DFT results

compound & system & theory & average in-plane stress (positive = tensile, negative = compressive) [GPa] \\
\hline
vacancy-compensated Sc-doped HfO$_{2}$ (monoclinic, P21/c) with 6.25% Sc on cation sites and 1.56% vacancies on O sites & lattice-matched to the polar phase's (111) plane under +1% biaxial strain, own minimum-energy orientation, cation disorder from a single Hf$_{30}$Sc$_{2}$O$_{63}$ SQS & r²SCAN+rVV10 & -5.9 \\